amorphous InGaZnO4 (cooled at 3 K/ps), 24 In atoms, defect-free, quenched sample 7 by HSE06 on r²SCAN geometries (remark: such values missed their lab check, which had only other elements; a learned potential made the glass) -> mean size of the quadrupole coupling C_Q of ¹¹⁵In (over all) 191 MHz, mean size of the quadrupole coupling C_Q of ¹¹⁵In (over the 9 bonded to 5 O) 179 MHz, mean size of the quadrupole coupling C_Q of ¹¹⁵In (over the 13 bonded to 6 O) 193 MHz